Calculated properties

Compound	Symmetry	Case	Theory	Calculated band gap [eV]
Y5Ir4Ni	P4/mmm	(101) surface, film thickness 9.8 Å	DFT-HSE06	0.00
Ba2PdPH	P2_1/m	-	MS2	0.34